Computed values

AsB (F-43m) (fully relaxed (111)[11-2] shear deformation) was studied in r2SCAN, where its shortest B-As distance (among the unstrained crystal's neighbours, at the highest stress) equals 2.04 Å and its longest B-As distance (among the unstrained crystal's neighbours, at the highest stress) equals 2.22 Å.
the SiHI3 adsorbate on Cu(111) was studied in detailed balance with unit sticking on rev-vdW-DF2 (remark: this method missed its lab check on binding energies; some starts fell apart, so it may be short-lived), where its log10 of the desorption rate constant in s⁻¹ (200 °C) equals 8.0, its log10 of the desorption rate constant in s⁻¹ (300 °C) equals 9.4 and its log10 of the desorption rate constant in s⁻¹ (400 °C) equals 10.4.
a free-standing (011) film of 8 cation layers cut from polar orthorhombic (Pca21) Hf0.5Zr0.5O2 (polar axis c, Hf and Zr in alternate planes, with 2 × (F⁻ added on the positive face and O replaced by F on the negative face) per 37 Å² cell, faces named by its polarization as cut) was studied in r2SCAN on r2SCAN+rVV10 geometries (remark: not checked against measurements; the film left that phase as it relaxed, and what it became depends on the search; rough, as the bare film leaves this phase), where its energy change from the bare film (per pair of charges put on the faces, taking up HF and giving off H2O, negative if favorable) equals -1.765 eV.
Within ωB97X-D3(BJ), gaseous YH2(OH)⁻ (doublet, anion of: dihydrido(hydroxo)yttrium) is found to have a Hirshfeld charge on the Y atom of -0.03 e, a Hirshfeld charge on each lone H on the central Y of -0.31 e, a Hirshfeld charge on the hydroxo ligand of -0.35 e, a Hirshfeld spin population on the Y atom of 0.95, a Hirshfeld spin population on each lone H on the central Y of 0.02 and a Hirshfeld spin population on the hydroxo ligand of 0.01.
GeI3⁺ formation from gas-phase GeFI3 (e⁻ + GeFI3 → GeI3⁺ + F + 2e⁻) was studied in CCSD(T)//ωB97X-D3(BJ) (remark: not checked against measurements), where its thermochemical threshold energy at 0 K equals 12.40 eV.
Sodium incorporated on the gallium sublattice in GaN (gallium nitride) (spin state with total moment 3 μB for defect charge +1 and 2 μB for defect charge 0) was studied in HISS (remark: the spin is unsure; such values missed their lab check), where its vertical emission energy if radiative (electron capture at charge +1) equals 2.52 eV, its vertical photoionization energy (electron release from charge 0) equals 3.92 eV, its vertical emission energy if radiative (hole capture at charge 0) equals 0.14 eV and its vertical photoionization energy (hole release from charge +1) equals 1.54 eV.
a slab model of the orthorhombic Pca21 HfO2 (011) surface (free-standing, 8 cation layers) (unpassivated film, in-plane lattice biaxially strained by +3%, c is the polar axis, surface names follow its pre-relaxation polarization) was studied in r2SCAN+rVV10 (remark: not checked against measurements; the film left that phase as it relaxed, and what it became depends on the search), where its mean bond length of O bound to 3 cations (at the polarization's negative face) equals 2.17 Å and its mean Bader charge of O bound to 3 cations (at the polarization's negative face) equals -1.32 e.
an O vacancy in amorphous InGaZnO4 (cooled at 3 K/ps) (168-atom sample no. 5) was studied in DD-PBE0 + transition-state theory with r2SCAN prefactors (remark: a learned potential made the glass; not checked against measurements), where its log10 of the defect's diffusivity in cm²/s (at 100 °C, Fermi level at the conduction band minimum, with trapping at charge 0) equals -27.8, its log10 of the defect's diffusivity in cm²/s (at 200 °C, Fermi level at the conduction band minimum, with trapping at charge 0) equals -22.1, its log10 of the defect's diffusivity in cm²/s (at 300 °C, Fermi level at the conduction band minimum, with trapping at charge 0) equals -18.3 and its log10 of the defect's diffusivity in cm²/s (at 400 °C, Fermi level at the conduction band minimum, with trapping at charge 0) equals -15.7.